Calculated properties

(11-20) RhLi surface (space group P-6m2, #187), film thickness 5.3 Å / DFT-PBEsol / electron work function: 3.76 eV
hcp Pb (space group P63/mmc), (0001) surface, 8.8 Å film / DFT (LDA) / density of electronic states g(E) within roughly 0.2 eV on either side of the Fermi level: 0.906 states/eV per atom
ordered InAs0.5Sb0.5 (space group P3m1, #156), Sn atom occupying a Sb lattice site (Sn_Sb) (site 1 of 3), 1 out of 9 / DFT-PBEsol (remark: doubtful) / M_tot per cell: 0.303 μB / highest spin moment of any atom: 0.024 μB
BiScSb2Se2Te4, sheet / PET-OMAD-S (machine-learned potential) / formation enthalpy: -0.49 eV/atom
rock-salt TiN (space group Fm-3m), (001) surface, 16.8 Å film / DFT (LDA) / electron work function: 3.22 eV; vs experiment: TiN (Fm-3m): work function = 3.75 eV
cubic calcium difluoride, Se atom occupying a F lattice site (Se_F), 1 out of 16 / SevenNet-l3i5 (machine-learned potential) / substitution energy E_sub: 7.25 eV
(001) orthorhombic indium(II) sulfide surface (space group Pnnm, #58), film thickness 7.9 Å / DFT-PBE / E_vac − E_CBM: 4.22 eV
InSbTe3 (space group R3m, #160), 2D form, 1-layer slab / DFT (LDA) (remark: doubtful) / valence band maximum below the vacuum level: 4.88 eV
Al4CuPt3 (space group R3, #146), Au atom occupying a Cu lattice site (Au_Cu), 1 out of 4 / r2SCAN+rVV10 (remark: doubtful: it includes the strain energy of another functional's geometry) / substitution energy E_sub: -0.09 eV
Sc4Zr3O12 (scandium zirconate) (space group R-3, #148) / rigid-ion Morse (force field) / incompressibility: 229 GPa
SnGe3SSe3 (space group R3m), sheet, 2 layers / rev-vdW-DF2 / ⟨dNN⟩: 2.644 Å / z_max − z_min of the atomic positions: 27.17 Å / average spacing between neighboring layers: 14.62 Å
(11-20) ordered PbS0.5Se0.5 surface (space group R-3m, #166), film thickness 4.3 Å / optB88-vdW / E_vac − E_CBM: 3.27 eV
BN, O substituting for N in a sheet, 1 in 16 / DFT-PBE (remark: doubtful: it includes the strain energy of another functional's geometry) / substitution energy E_sub: 1.70 eV
B2 ZrOs, neutral vacant Zr site (Va_Zr), supercell of 32 atoms, under zirconium-rich conditions / DFT-PBE / defect formation energy: 4.50 eV
(010) NbTiSiGe surface (space group Cm, #8), film thickness 9.1 Å / revPBE / electron work function: 4.08 eV
PtPd3SiGe3 (space group Pm), neutral Si vacancy, 32-atom cell / DFT-r2SCAN / density of electronic states g(E) within roughly 0.4 eV on either side of the Fermi level: 0.265 states/eV per atom